Calculated properties

B2 MnZn by optB88-vdW+SOC → magnetic moment 1.51 μB per atom